DFT results

Formula, Space group, Case, Functional, Result
Zr₃VC₄ (zirconium vanadium carbide), Pm3̄m, -2% biaxial strain in the (110) plane, DFT-LDA, density of states within about 0.2 eV of the Fermi energy 0.326 states/eV per atom; total energy per atom referenced to zero strain 16.91 meV atom⁻¹; average of the two in-plane principal stresses (tension taken as positive) -12.06 GPa
CLi₆Se, P6̄m2, at 6 GPa, r²SCAN, density of states within about 0.2 eV of the Fermi energy 0.088 states/eV per atom
AsGaInN, R3m, -, r²SCAN+D3(BJ), density of states within about 0.2 eV of the Fermi energy 0.340 states/eV per atom; average electron speed at the Fermi level 7.963 10⁵ m/s
Bi, P4/nmm, at 1.5 GPa, GGA-PBEsol, density of states within about 0.2 eV of the Fermi energy 0.544 states/eV per atom; average electron speed at the Fermi level 13.69 10⁵ m/s